Calculated properties

WTaCsN4(21-30) surface (No. 173) by r2SCAN+rVV10 -> surface energy 1.7 J/m2
Pb2IrO4 (Pbam) by r²SCAN -> net magnetic moment 0.0 μB/atom
CdLi2SiSe4 (No. 31) by evGW0 from r2SCAN -> least direct gap by evGW0 3.86 eV
InRhSb (No. 216) by r²SCAN -> shear modulus 29 GPa, Young's modulus 80.1 GPa